Relaxed structures from a DFT study of interstitial Cr in GaAl3P4 (P-43m)

They can include metastable forms and reference structures, such as a clean host or a free molecule. Learned potentials proposed many of the starting structures, and made any amorphous part.

A periodic cell (Al18CrGa6P24, charge +2, atomic moments summing to 3.3 μB), relaxed in r2SCAN:
49
Lattice="-5.4726 -5.4726 5.4726 -5.4726 5.4726 5.4726 -5.4726 0 -10.9453" pbc="T T T"
P -6.887 1.376 -6.833
Al -8.258 -2.686 -5.456
Ga -5.518 0.04 -5.479
Al -8.26 2.719 -5.48
Ga -10.931 -0.002 -5.446
P -9.601 -4.076 -4.092
P -6.852 -1.354 -4.089
P -9.59 1.368 -4.063
Al -5.471 -2.727 -2.751
Al -10.999 -2.752 -2.717
Al -8.235 -0.01 -2.711
Al -2.718 0.044 -2.74
Al -10.958 2.782 -2.75
Al -5.64 2.641 -2.636
P -4.095 -1.355 -1.408
P -15.051 -1.34 -1.365
P -12.411 1.455 -1.432
P -9.615 -1.376 -1.297
P -6.904 1.304 -1.288
P -9.607 4.113 -1.334
Al -8.066 -2.822 -0.097
Ga -11.156 0.109 -0.101
Ga -5.427 -0.01 0.009
Al -8.231 2.745 0.013
P -4.103 1.404 1.346
P -9.59 -4.013 1.365
P -12.372 -1.381 1.378
P -6.826 -1.372 1.366
Cr -9.618 -1.341 1.353
P -1.382 -1.334 1.368
P -9.585 1.307 1.371
P -6.853 4.119 1.351
Al -5.455 -2.751 2.74
Al -13.75 -0.003 2.733
Al -2.754 0.022 2.724
Al -5.451 2.783 2.719
Al -8.042 0.108 2.824
P -9.56 -1.369 4.01
P -12.276 1.311 4.025
P -6.821 -4.1 4.093
P -4.121 -1.34 4.09
P -6.769 1.451 4.163
Al -8.178 -2.746 5.441
Ga -10.94 -0.01 5.443
Ga -5.48 -5.458 5.475
Al -8.213 2.78 5.475
P -6.853 -1.354 6.839
P -9.587 1.376 6.794
Al -8.249 0.003 8.173

A periodic cell (Al18CrGa6P24, charge +2, atomic moments summing to 3.3 μB), relaxed in r2SCAN with forces of up to 0.23 eV/Å left:
49
Lattice="-5.4726 -5.4726 5.4726 -5.4726 5.4726 5.4726 -5.4726 0 -10.9453" pbc="T T T"
P -6.843 1.467 -6.866
Al -8.195 -2.73 -5.519
Ga -5.444 0.044 -5.496
Al -8.377 2.669 -5.421
P -9.523 -4.173 -4.22
P -6.826 -1.357 -4.166
P -9.628 1.32 -4.056
P -12.34 -1.359 -4.037
Al -10.8 -2.843 -2.884
Al -8.161 0.001 -2.764
Al -2.74 0.023 -2.75
Al -10.967 2.748 -2.754
Al -5.477 -2.689 -2.746
P -9.546 -1.376 -1.412
Cr -12.214 -1.337 -1.376
P -4.113 -1.329 -1.39
P -12.317 1.3 -1.403
P -6.838 1.396 -1.408
P -9.585 4.118 -1.414
Al -8.185 -2.749 -0.021
Ga -5.487 0.019 -0.025
Ga -0.074 -0.008 -0.034
Al -8.176 2.794 -0.047
Ga -10.75 0.125 0.095
P -9.553 -4.094 1.337
P -12.294 -1.372 1.269
P -6.862 -1.34 1.337
P -1.405 -1.351 1.381
P -4.145 1.381 1.354
P -9.486 1.464 1.413
P -6.843 4.137 1.355
Al -10.914 -2.749 2.692
Al -5.515 -2.69 2.728
Al -13.67 -0.009 2.686
Al -2.778 0.049 2.714
Al -5.519 2.722 2.707
Al -8.187 0 2.754
P -12.321 1.374 4.04
P -6.867 -4.067 4.102
P -9.585 -1.356 4.084
P -4.107 -1.354 4.095
P -6.853 1.376 4.129
P -4.159 4.101 4.082
Ga -10.976 0.005 5.422
Al -8.23 2.779 5.446
Al -8.255 -2.739 5.482
Ga -5.488 -0.005 5.473
P -9.664 1.448 6.767
Al -8.403 0.088 8.111

A periodic cell (Al18CrGa6P24, atomic moments summing to 3.3 μB), relaxed in r2SCAN with forces of up to 0.14 eV/Å left:
49
Lattice="-5.4726 -5.4726 5.4726 -5.4726 5.4726 5.4726 -5.4726 0 -10.9453" pbc="T T T"
Al -8.203 -0.03 -8.187
P -9.609 -1.395 -6.778
P -6.832 1.328 -6.821
P -9.581 4.026 -6.811
Ga -5.459 -0.025 -5.453
Al -8.186 -2.763 -5.41
Ga -10.972 -0.02 -5.411
Al -8.195 2.69 -5.444
P -9.566 -4.144 -4.081
P -12.304 -1.439 -4.089
P -6.818 -1.388 -4.08
P -9.564 1.327 -4.077
P -4.09 1.336 -4.082
P -12.265 4.083 -4.128
Al -10.933 -2.78 -2.709
Al -13.682 -0.13 -2.714
Al -8.2 -0.037 -2.713
Al -2.728 -0.036 -2.719
Cr -13.669 2.7 -2.724
Al -10.9 2.712 -2.699
Al -5.464 2.69 -2.717
P -9.563 -1.412 -1.355
P -4.111 -1.387 -1.355
P -6.838 1.336 -1.351
P -12.305 1.277 -1.333
P -9.559 4.08 -1.338
Al -8.202 -2.779 0.017
Ga -16.373 -0.016 -0.02
Ga -5.469 -0.025 0.021
Al -8.197 2.695 0.02
Ga -10.902 -0.066 0.057
P -12.313 -1.414 1.397
P -6.843 -1.393 1.375
P -9.56 1.346 1.4
P -4.097 1.329 1.39
P -6.837 4.06 1.396
Al -5.508 -2.758 2.744
Al -13.674 -0.034 2.752
Al -8.201 -0.034 2.759
Al -10.937 2.702 2.755
Al -5.473 2.691 2.754
P -6.84 -4.144 4.121
P -9.562 -1.413 4.115
P -12.313 1.345 4.11
P -6.837 1.327 4.124
Al -8.215 2.715 5.449
Al -8.209 -2.78 5.489
Ga -10.972 -0.065 5.456
P -9.582 1.285 6.851

A periodic cell (Al18CrGa6P24, charge -1, atomic moments summing to 3 μB), relaxed in r2SCAN with forces of up to 0.14 eV/Å left:
49
Lattice="-5.4726 -5.4726 5.4726 -5.4726 5.4726 5.4726 -5.4726 0 -10.9453" pbc="T T T"
P -6.837 -1.316 -9.549
Al -8.208 0.044 -8.184
P -9.57 -1.332 -6.826
P -6.849 1.417 -6.815
Ga -10.944 -5.429 -5.447
Al -8.21 -2.691 -5.446
Ga -10.914 0.016 -5.413
Ga -5.481 0.044 -5.446
Al -8.214 2.783 -5.448
P -9.575 -4.057 -4.078
P -12.326 -1.333 -4.067
P -6.851 -1.317 -4.077
P -9.572 1.43 -4.066
Al -10.948 -2.7 -2.71
Al -5.502 -2.7 -2.714
Al -13.688 0.047 -2.713
Al -8.214 0.048 -2.707
Al -2.744 0.086 -2.711
Al -10.947 2.791 -2.708
P -9.571 -1.334 -1.351
P -12.327 1.428 -1.356
P -6.851 -4.067 -1.339
P -15.051 -1.32 -1.344
P -4.124 -1.304 -1.32
P -6.844 1.403 -1.342
P -9.584 4.155 -1.338
Al -8.216 -2.703 0.028
Ga -10.983 0.016 -0.006
Al -8.214 2.774 0.005
Ga -5.506 0.048 0.063
P -9.597 -4.054 1.387
P -6.849 -1.351 1.402
P -12.327 -1.331 1.407
P -9.607 1.375 1.369
P -4.101 1.406 1.396
P -6.826 4.177 1.371
Al -10.955 -2.702 2.764
Al -5.474 -2.702 2.766
Al -13.689 0.044 2.767
Al -8.208 0.006 2.765
Cr -8.202 2.778 2.759
Al -5.457 2.771 2.764
P -6.834 -4.055 4.14
P -9.578 -1.349 4.125
P -6.822 1.373 4.167
Al -8.21 -2.699 5.499
Ga -10.921 0.048 5.469
Al -8.207 2.777 5.532
P -9.585 1.407 6.871

A periodic cell (Al18CrGa6P24, charge +2, atomic moments summing to 3.2 μB), relaxed in r2SCAN with forces of up to 0.14 eV/Å left:
49
Lattice="-5.4726 -5.4726 5.4726 -5.4726 5.4726 5.4726 -5.4726 0 -10.9453" pbc="T T T"
P -6.868 1.334 -6.82
Al -8.209 -2.737 -5.568
Ga -5.393 0.045 -5.52
Al -8.229 2.73 -5.48
P -9.607 -4.109 -4.108
P -6.844 -1.346 -4.133
P -9.598 1.376 -4.118
P -4.1 1.362 -4.074
Al -10.959 2.733 -2.753
Al -11.055 -2.744 -2.74
Cr -8.175 -2.742 -2.748
Al -2.716 -0.003 -2.726
Al -8.21 0.09 -2.738
Al -5.478 2.733 -2.728
P -9.607 -1.369 -1.374
P -4.088 -1.356 -1.359
P -12.309 1.348 -1.392
P -6.825 1.37 -1.355
P -9.582 4.069 -1.369
Ga -10.987 0.034 0.038
Ga -5.459 0.001 0.006
Al -8.191 2.734 -0.003
Al -8.197 -2.738 0.083
P -12.308 -1.4 1.35
P -6.825 -1.354 1.373
P -1.379 -1.371 1.376
P -9.553 1.357 1.355
P -4.104 1.372 1.365
P -6.848 4.106 1.366
Al -5.48 -2.742 2.734
Al -13.668 -0.091 2.735
Al -8.191 0.004 2.742
Al -2.755 -0.007 2.724
Al -10.847 2.725 2.747
Al -5.471 2.729 2.73
P -6.837 -4.098 4.105
P -9.564 -1.376 4.077
P -4.126 -1.363 4.09
P -12.305 1.348 4.122
P -6.835 1.369 4.101
P -4.1 4.098 4.091
Ga -5.519 5.415 5.425
Al -8.216 -2.747 5.469
Ga -10.85 -0.075 5.538
Ga -5.481 -0.002 5.464
Al -8.193 2.731 5.463
P -6.863 -1.358 6.819
P -9.569 1.392 6.839
Al -8.224 -0.008 8.196

A periodic cell (Al36CrGa12P48, charge +2, atomic moments summing to 3.1 μB), relaxed in r2SCAN:
97
Lattice="5.4726 10.9453 5.4726 5.4726 5.4726 -10.9453 -5.4726 10.9453 -5.4726" pbc="T T T"
P 1.36 17.8 -15.016
Al 2.737 16.424 -13.564
P 4.083 12.315 -12.309
P 1.353 15.033 -12.288
P 4.121 17.8 -12.286
P 4.109 23.27 -12.305
Ga 5.468 10.968 -10.934
Al 2.736 13.68 -10.923
Ga 0.001 16.433 -10.935
Ga 5.482 16.408 -10.927
Al 2.734 19.159 -10.925
Ga 5.465 21.873 -10.95
P 4.102 9.583 -9.587
P 1.362 12.298 -9.565
P 6.843 12.319 -9.57
P 4.105 15.044 -9.571
P -1.39 15.063 -9.584
P 1.369 17.786 -9.568
P 6.842 17.788 -9.573
P 4.103 20.52 -9.572
P 6.826 23.233 -9.559
Al 0.043 13.753 -8.267
Al 5.441 8.278 -8.161
Al 2.748 10.949 -8.201
Al 8.209 10.964 -8.199
Al 5.474 13.683 -8.203
Al 2.74 16.415 -8.212
Al 8.194 16.405 -8.215
Al 5.47 19.149 -8.209
Al 0.003 19.156 -8.208
Al 2.734 21.887 -8.214
Al 8.209 21.87 -8.202
Al 5.472 24.621 -8.206
P 4.111 6.836 -6.851
P 1.381 9.557 -6.853
P -1.362 12.337 -6.873
P 9.553 17.804 -6.861
P 6.856 9.59 -6.829
P 4.106 12.314 -6.842
P 1.368 15.05 -6.832
P 6.838 15.05 -6.839
P 4.101 17.782 -6.849
P 1.368 20.523 -6.846
P 6.839 20.516 -6.84
P 4.099 23.26 -6.848
Al 2.755 8.21 -5.466
Cr -2.735 10.982 -5.488
Ga 0.109 10.96 -5.481
Ga 5.469 10.952 -5.464
Al 2.751 13.682 -5.477
Al 8.193 13.679 -5.476
Al -2.734 13.807 -5.474
Ga 0.003 16.433 -5.48
Ga 5.468 16.418 -5.476
Ga 10.834 16.429 -5.472
Al 2.733 19.147 -5.495
Al 8.193 19.156 -5.464
Ga 5.474 21.895 -5.49
P 1.368 6.848 -4.116
P -1.38 9.546 -4.091
P 4.109 9.575 -4.102
P 1.388 12.325 -4.085
P 6.842 12.313 -4.102
P 4.107 15.046 -4.109
P 9.561 15.036 -4.092
P -1.352 15.07 -4.085
P 1.383 17.783 -4.11
P 6.838 17.786 -4.103
P 4.114 20.506 -4.128
Al 2.736 21.898 -2.856
Al -0.029 19.116 -2.786
Al 2.736 5.494 -2.737
Al 0.029 8.173 -2.694
Al 2.748 10.931 -2.727
Al 0.004 13.681 -2.726
Al 5.472 13.679 -2.741
Al 2.733 16.395 -2.746
Al 8.196 16.42 -2.735
Al 5.469 19.145 -2.742
P 1.348 4.127 -1.382
P 4.103 6.847 -1.371
P 1.369 9.574 -1.364
P 4.101 12.318 -1.376
P 1.37 15.044 -1.367
P 6.839 15.048 -1.373
P 4.117 17.759 -1.388
P 1.365 20.491 -1.377
Al 2.737 8.204 0.003
Ga 5.462 10.937 -0.02
Al 2.735 13.672 -0.001
Al 8.211 13.686 -0.019
Ga 5.477 16.403 0.005
Al 2.734 19.035 -0.004
P 6.822 12.331 1.343
P 4.102 9.581 1.364
P 4.099 15.046 1.365
Al 5.466 13.685 2.728

A periodic cell (Al36CrGa12P48, atomic moments summing to 3.4 μB), relaxed in r2SCAN:
97
Lattice="5.4726 10.9453 5.4726 5.4726 5.4726 -10.9453 -5.4726 10.9453 -5.4726" pbc="T T T"
P 1.348 17.844 -15.002
Al 0.003 13.679 -13.677
Al 2.724 16.414 -13.612
P 4.093 12.32 -12.316
P 1.35 15.051 -12.304
P 4.106 17.8 -12.302
P 4.095 23.262 -12.313
Ga 0.015 10.944 -10.954
Al 2.731 8.209 -10.942
Ga 5.467 10.947 -10.942
Al 2.736 13.688 -10.947
Ga -0.009 16.424 -10.941
Ga 5.475 16.416 -10.938
Al 2.728 19.157 -10.934
P 4.094 9.585 -9.581
P 1.375 12.322 -9.583
P 6.839 12.315 -9.576
P -1.379 15.057 -9.578
P 4.102 15.051 -9.577
P 1.365 17.789 -9.573
P 4.101 20.522 -9.573
P 6.83 23.252 -9.569
Al 2.73 5.474 -8.205
Al 5.44 8.249 -8.177
Al 8.2 10.941 -8.208
Al 2.734 10.951 -8.215
Al 0.033 13.719 -8.243
Al 5.471 13.681 -8.21
Al 2.741 16.421 -8.212
Al 8.206 16.412 -8.207
Al 5.476 19.156 -8.209
Al 2.735 21.888 -8.208
P 1.378 9.57 -6.861
P -1.344 12.363 -6.89
P 6.852 20.524 -6.852
P 4.092 6.851 -6.842
P 6.84 9.584 -6.833
P 4.101 12.316 -6.845
P 6.842 15.047 -6.843
P 1.379 15.055 -6.844
P 4.104 17.793 -6.845
P 9.574 17.789 -6.841
P 1.369 20.523 -6.842
P 4.104 23.259 -6.844
Al 2.74 2.739 -5.48
Ga 0.003 5.465 -5.466
Al 2.733 8.211 -5.466
Ga 0.073 10.945 -5.489
Ga 5.47 10.949 -5.463
Cr -2.73 10.953 -5.473
Al 2.744 13.686 -5.475
Al 8.203 13.682 -5.468
Al -2.741 13.75 -5.471
Ga 0.008 16.418 -5.477
Ga 5.472 16.415 -5.474
Al 2.739 19.159 -5.475
Ga 10.896 16.411 -5.445
P 1.373 6.843 -4.104
P -1.352 9.555 -4.066
P 4.1 9.578 -4.102
P 1.381 12.323 -4.099
P 6.842 12.318 -4.098
P 9.567 15.042 -4.085
P -1.36 15.064 -4.097
P 4.104 15.053 -4.101
P 1.378 17.79 -4.107
P 6.843 17.784 -4.106
P 4.123 20.521 -4.117
Al -0.026 19.126 -2.767
Al 2.739 21.887 -2.816
Al 0.005 2.733 -2.733
Al 2.738 5.472 -2.735
Al 0.031 8.181 -2.707
Al 5.473 8.211 -2.736
Al 2.741 10.94 -2.734
Al -0.003 13.678 -2.74
Al 5.476 13.685 -2.735
Al 2.733 16.411 -2.736
Al 5.477 19.15 -2.744
P 1.358 4.121 -1.378
P 4.103 6.844 -1.371
P 1.374 9.581 -1.365
P 4.1 12.321 -1.373
P 1.366 15.043 -1.374
P 6.842 15.054 -1.369
P 4.111 17.783 -1.378
P 1.361 20.496 -1.419
Al 2.735 8.203 0.001
Ga 5.47 10.942 -0.006
Al 2.735 13.681 0.003
Ga -0.003 16.408 -0.002
Al 2.732 19.091 0.006
P 4.098 9.579 1.366
P 1.372 12.316 1.373
P 6.834 12.327 1.353
P 4.106 15.043 1.372
Al 2.741 16.411 2.731

A periodic cell (Al36CrGa12P48, charge -1, atomic moments summing to 3 μB), relaxed in r2SCAN:
97
Lattice="5.4726 10.9453 5.4726 5.4726 5.4726 -10.9453 -5.4726 10.9453 -5.4726" pbc="T T T"
P 1.328 17.825 -15
Al 0.005 13.678 -13.681
Al 2.728 16.436 -13.635
P 4.1 12.316 -12.316
P 1.362 15.051 -12.313
P 4.095 23.254 -12.32
Al 2.737 13.682 -10.951
Al 2.736 8.204 -10.94
Ga 0.007 10.942 -10.944
Ga 5.471 10.938 -10.942
Al -2.733 13.675 -10.943
Ga -0.006 16.419 -10.947
Ga 5.472 16.42 -10.942
Al 2.727 19.148 -10.943
Ga 5.463 21.883 -10.939
P 4.092 9.583 -9.575
P 1.374 12.323 -9.584
P 6.838 12.315 -9.576
P -1.373 15.05 -9.577
P 4.102 15.053 -9.576
P 1.365 17.789 -9.579
P 4.091 20.515 -9.571
P 6.826 23.243 -9.565
Al 5.444 8.223 -8.19
Al 2.725 10.95 -8.212
Al 0.024 13.696 -8.233
Al 5.468 13.676 -8.209
Al 2.739 16.425 -8.21
Al 8.208 16.414 -8.208
Al 0 19.151 -8.21
Al 5.473 19.153 -8.207
Al 2.738 21.892 -8.203
P -1.329 12.351 -6.895
P 4.091 6.848 -6.842
P 1.373 9.572 -6.849
P 6.836 9.579 -6.839
P 4.094 12.317 -6.843
P 6.842 15.046 -6.843
P 1.377 15.054 -6.846
P 4.103 17.792 -6.841
P 9.572 17.79 -6.844
P 1.368 20.523 -6.841
P 6.846 20.518 -6.845
P 4.108 23.264 -6.841
Ga 0.012 5.462 -5.47
Al 2.729 8.203 -5.466
Cr -2.732 10.926 -5.476
Ga 5.47 10.948 -5.468
Ga 0.052 10.965 -5.48
Al -2.74 13.679 -5.47
Al 2.736 13.681 -5.473
Al 8.208 13.673 -5.471
Ga -0.001 16.411 -5.475
Ga 5.476 16.419 -5.47
Ga 10.908 16.428 -5.456
Al 2.735 19.151 -5.467
P 1.374 6.837 -4.096
P -1.373 9.543 -4.084
P 4.098 9.578 -4.101
P 1.374 12.325 -4.096
P 6.842 12.315 -4.1
P -1.373 15.044 -4.107
P 4.105 15.049 -4.104
P 9.57 15.041 -4.099
P 1.369 17.782 -4.106
P 6.84 17.793 -4.1
P 4.108 20.52 -4.11
Al 2.74 21.912 -2.788
Al 0.007 2.729 -2.73
Al 2.739 5.46 -2.73
Al 0.013 8.188 -2.726
Al 2.737 10.945 -2.737
Al -0.005 13.679 -2.74
Al 5.478 13.681 -2.737
Al 2.737 16.415 -2.737
Al 8.21 16.419 -2.741
Al -0.01 19.13 -2.749
Al 5.47 19.152 -2.736
P 1.368 4.102 -1.367
P 4.101 6.845 -1.37
P 1.369 9.58 -1.371
P -1.364 12.328 -1.363
P 4.099 12.322 -1.373
P 6.852 15.046 -1.376
P 1.367 15.052 -1.37
P 4.117 17.771 -1.377
P 1.373 20.481 -1.401
Al 2.731 8.204 0
Ga 5.469 10.945 0
Al 2.736 13.685 0.004
Al 2.732 19.06 0.004
P 4.099 9.574 1.369
P 1.371 12.317 1.372
P 6.831 12.325 1.359
P 4.106 15.051 1.375
Al 2.729 5.461 2.73
Al 2.737 16.413 2.737

A periodic cell (Al36CrGa12P48, charge +1, atomic moments summing to 3.6 μB), relaxed in r2SCAN:
97
Lattice="5.4726 10.9453 5.4726 5.4726 5.4726 -10.9453 -5.4726 10.9453 -5.4726" pbc="T T T"
P 1.347 17.826 -15.01
Al 2.738 16.414 -13.599
P 4.097 12.309 -12.314
P 1.355 15.039 -12.3
P 4.112 17.799 -12.301
P 4.095 23.256 -12.314
Ga 0.003 10.949 -10.955
Ga 5.469 10.95 -10.936
Al 2.746 13.682 -10.941
Ga -0.003 16.429 -10.943
Ga 5.475 16.415 -10.936
Al 2.733 19.155 -10.932
Ga 5.466 21.882 -10.948
P 4.096 9.579 -9.578
P 1.373 12.315 -9.583
P 6.841 12.316 -9.574
P 4.105 15.049 -9.574
P -1.371 15.052 -9.586
P 1.368 17.785 -9.572
P 4.104 20.521 -9.575
P 6.833 23.246 -9.566
Al 5.437 8.249 -8.168
Al 8.199 10.944 -8.206
Al 2.739 10.952 -8.21
Al 0.04 13.722 -8.246
Al 5.473 13.681 -8.207
Al 2.743 16.421 -8.209
Al 8.197 16.409 -8.214
Al 0.001 19.154 -8.208
Al 5.472 19.152 -8.21
Al 2.735 21.886 -8.211
Al 5.472 24.623 -8.207
P 1.378 9.567 -6.852
P -1.348 12.356 -6.883
P 9.558 17.799 -6.856
P 4.091 6.844 -6.842
P 6.843 9.58 -6.83
P 4.103 12.315 -6.844
P 6.839 15.048 -6.841
P 1.379 15.053 -6.84
P 4.104 17.79 -6.843
P 1.367 20.523 -6.844
P 6.839 20.521 -6.844
P 4.101 23.26 -6.847
Al 2.738 8.209 -5.461
Cr -2.737 10.945 -5.475
Ga 0.084 10.953 -5.473
Ga 5.472 10.953 -5.465
Al 2.749 13.685 -5.475
Al 8.199 13.677 -5.476
Al -2.736 13.765 -5.471
Ga 0.004 16.422 -5.482
Ga 5.471 16.418 -5.474
Ga 10.862 16.422 -5.472
Al 2.732 19.151 -5.483
Al 8.198 19.158 -5.469
P 1.375 6.834 -4.103
P -1.338 9.543 -4.067
P 4.107 9.575 -4.105
P 1.386 12.326 -4.09
P 6.844 12.317 -4.1
P 4.108 15.049 -4.105
P 9.566 15.04 -4.095
P -1.356 15.065 -4.093
P 1.375 17.783 -4.108
P 6.841 17.788 -4.103
P 4.114 20.512 -4.121
Al -0.039 19.114 -2.777
Al 2.735 21.888 -2.819
Al 2.747 5.472 -2.736
Al 0.041 8.17 -2.695
Al 2.747 10.937 -2.732
Al 0.001 13.683 -2.732
Al 5.472 13.679 -2.738
Al 2.732 16.403 -2.742
Al 8.198 16.418 -2.734
Al 5.472 19.15 -2.741
P 1.355 4.119 -1.379
P 4.102 6.845 -1.371
P 1.374 9.581 -1.363
P 4.1 12.318 -1.373
P 1.366 15.047 -1.368
P 6.839 15.048 -1.37
P 4.11 17.773 -1.383
P 1.34 20.487 -1.407
Al 2.736 8.204 0.001
Ga 5.467 10.943 -0.011
Al 2.735 13.677 0
Al 8.211 13.683 -0.011
Ga 5.475 16.41 0.002
Al 2.737 19.075 0.001
P 4.099 9.581 1.362
P 1.37 12.315 1.37
P 6.831 12.325 1.353
P 4.105 15.045 1.366
Al 5.471 13.682 2.733
Al 2.739 16.404 2.738

A periodic cell (Al36CrGa12P48, charge +3, atomic moments summing to 2.6 μB), relaxed in r2SCAN:
97
Lattice="5.4726 10.9453 5.4726 5.4726 5.4726 -10.9453 -5.4726 10.9453 -5.4726" pbc="T T T"
Al 2.69 16.381 -13.686
Al 2.746 21.897 -13.662
P 4.1 12.311 -12.316
P 1.347 15.019 -12.316
P 4.084 23.27 -12.306
P 4.018 17.693 -12.22
Ga 5.46 10.932 -10.952
Al 2.726 13.667 -10.951
Ga -0.008 16.404 -10.956
Ga 5.481 16.38 -10.89
Al 2.708 19.149 -10.895
Ga 5.448 21.922 -10.95
P 4.101 9.548 -9.596
P 1.364 12.314 -9.568
P -1.36 15.037 -9.575
P 4.091 15.015 -9.552
P 1.345 17.761 -9.55
P 4.116 20.521 -9.588
Al 2.73 10.909 -8.253
Al 0.035 8.247 -8.215
Al 5.466 8.195 -8.217
Al -0.022 13.652 -8.206
Al 5.521 13.677 -8.235
Al 2.755 16.424 -8.197
Al 8.213 16.413 -8.202
Al 5.495 19.169 -8.217
Al 2.742 21.885 -8.203
Al 8.209 21.879 -8.205
Al 5.458 24.603 -8.217
P 6.865 9.542 -6.853
P 4.196 12.221 -6.925
P -1.389 12.299 -6.86
P 4.11 17.797 -6.86
P 4.101 6.837 -6.844
P 1.388 9.602 -6.822
P 1.377 15.032 -6.765
P 6.829 15.047 -6.828
P 1.373 20.502 -6.833
P 6.843 20.521 -6.835
P 4.096 23.25 -6.841
Al 2.882 13.536 -5.607
Ga -0.145 16.56 -5.615
Al 2.741 8.198 -5.476
Ga 5.526 10.908 -5.463
Ga -0.028 10.957 -5.498
Al -2.735 13.652 -5.492
Ga 5.467 16.45 -5.496
Al 2.759 19.138 -5.488
Al 8.2 19.131 -5.485
Ga 5.465 21.886 -5.477
Al 2.734 24.61 -5.475
Ga 0.037 5.439 -5.434
Al -2.743 8.247 -5.436
Al 8.201 13.697 -5.448
P 1.374 6.846 -4.097
P -1.351 9.602 -4.083
P 4.089 9.598 -4.119
P -4.097 12.314 -4.107
P 6.834 12.318 -4.094
P 1.368 12.402 -4.103
P -1.293 15.032 -4.093
P 4.02 15.049 -4.109
Cr 1.361 15.061 -4.108
P 9.583 15.05 -4.101
P 1.378 17.705 -4.092
P 6.831 17.776 -4.092
P 4.098 20.506 -4.105
Al 2.7 5.426 -2.771
Al 5.48 8.246 -2.764
Al 2.718 21.865 -2.753
Al -0.004 8.199 -2.73
Al 2.756 10.961 -2.715
Al 5.461 13.659 -2.714
Al 8.212 16.407 -2.735
Al -0.018 19.138 -2.712
Al -0.136 13.534 -2.588
Al 2.886 16.548 -2.588
P 4.014 6.912 -1.457
P 1.364 15.049 -1.453
P 1.369 4.091 -1.358
P 1.353 9.599 -1.383
P 4.118 12.296 -1.354
P 6.835 15.04 -1.377
P 1.367 20.505 -1.374
P 4.196 17.869 -1.276
Al 2.707 8.247 0.009
Ga 5.491 10.925 0.019
Al 2.758 13.659 -0.011
P 1.393 6.816 1.347
P 4.111 9.559 1.374
P 1.378 12.318 1.362
P 6.841 12.308 1.37
P 4.094 15.04 1.364
P 1.38 17.775 1.359
Al 5.469 13.665 2.736
P 4.102 12.305 4.097
Ga 5.468 10.941 5.465

A periodic cell (Al36CrGa12P48, atomic moments summing to 3.4 μB), relaxed in r2SCAN:
97
Lattice="5.4726 10.9453 5.4726 5.4726 5.4726 -10.9453 -5.4726 10.9453 -5.4726" pbc="T T T"
Al 2.734 10.939 -13.673
Al 0.002 13.688 -13.675
Al 2.733 16.415 -13.681
P 4.098 12.317 -12.315
P 1.371 15.052 -12.313
P 4.101 17.787 -12.313
P 4.093 23.265 -12.323
Ga 5.471 5.471 -10.943
Al 2.741 8.216 -10.941
Ga 0.001 10.944 -10.945
Ga 5.472 10.944 -10.943
Al -2.729 13.683 -10.94
Al 2.732 13.68 -10.943
Ga 0 16.416 -10.945
Ga 5.471 16.413 -10.937
Al 2.729 19.152 -10.944
Ga 5.431 21.923 -10.9
P 4.104 9.58 -9.573
P 1.368 12.314 -9.574
P 4.101 15.046 -9.577
P -1.369 15.053 -9.575
P 1.369 17.785 -9.575
P 6.831 17.774 -9.56
P 4.095 20.516 -9.573
P 6.844 23.262 -9.564
Al 2.743 5.465 -8.209
Al 5.472 8.208 -8.211
Al 2.734 10.942 -8.212
Al 8.2 10.939 -8.209
Al -0.001 13.682 -8.215
Al 5.472 13.679 -8.215
Al 2.735 16.412 -8.217
Al 0.005 19.148 -8.211
Al 5.473 19.158 -8.209
Al 2.737 21.883 -8.206
P 1.372 9.566 -6.852
P 4.1 6.845 -6.845
P 6.84 9.574 -6.844
P -1.377 12.324 -6.848
P 4.102 12.314 -6.844
P 6.845 15.043 -6.85
P 1.359 15.059 -6.85
P 4.095 17.791 -6.85
P 9.57 17.788 -6.843
P 1.376 20.515 -6.848
P 6.84 20.519 -6.841
P 4.1 23.261 -6.846
Ga -0.001 5.471 -5.471
Al 2.735 8.205 -5.47
Ga -0.038 10.897 -5.508
Ga 5.477 10.941 -5.473
Al -2.744 13.682 -5.471
Al 2.725 13.693 -5.512
Al 8.207 13.686 -5.47
Ga 0 16.418 -5.471
Ga 5.52 16.451 -5.512
Al 2.742 19.156 -5.47
P 1.368 6.842 -4.103
P -1.381 9.567 -4.098
P 4.117 9.566 -4.116
P -4.103 12.314 -4.102
P 1.345 12.264 -4.126
P 6.855 12.302 -4.113
P 9.576 15.046 -4.104
P -1.378 15.059 -4.113
P 4.149 15.081 -4.138
P 1.362 17.799 -4.11
P 6.854 17.791 -4.099
P 4.102 20.525 -4.103
Al 2.723 16.449 -2.75
Al 0.003 2.736 -2.727
Al 2.734 5.469 -2.736
Al 0 8.204 -2.735
Al 2.733 10.862 -2.739
Al -0.041 13.692 -2.748
Cr 2.747 13.68 -2.732
Al 5.545 13.687 -2.745
Al 0.001 19.156 -2.73
Al 5.47 19.15 -2.745
Al 2.735 21.888 -2.736
P 1.368 4.106 -1.368
P 4.099 6.847 -1.373
P 1.356 9.566 -1.354
P 6.852 15.058 -1.358
P 4.099 17.79 -1.371
P 1.368 20.525 -1.369
P 4.119 12.29 -1.349
P 1.336 15.077 -1.324
Al 2.734 8.204 0.007
Ga 5.511 10.909 0.037
Al 2.727 19.151 0.001
Al 2.727 13.687 0.077
P 1.37 6.84 1.37
P 4.098 9.571 1.376
P 6.85 12.326 1.378
P 4.114 15.059 1.382
Al 2.739 10.937 2.736
